Computed values

When interstitial H near SiO2 on Si-strained Si0.75Ge0.25(110) (Si0.75Ge0.25, 8.5 Å from interface 2, bonding to Si: 2 at charge +1, 1 at charge -1) is calculated with r²SCAN (remark: one site in one model; shallow levels aren't counted), the stable defect charge at EF − EV = 0, with EV that of Si0.75Ge0.25 is 1 e and the equilibrium charge state with EF at the conduction band edge of Si0.75Ge0.25 is -1 e. When a Si vacancy near the heterointerface of Si0.75Ge0.25 coherently grown on Si(001) (2.1 Å deep in Si0.75Ge0.25, measured from interface 1, 4-fold coordinated by Si) is calculated with HISS (remark: one site in one model; shallow levels aren't counted; a nearby site is lower; a lower state of another sort isn't counted), the stable defect charge at EF − EV = 0, with EV that of Si0.75Ge0.25 is 1 e and the equilibrium charge state with EF at the conduction band edge of Si0.75Ge0.25 is -2 e.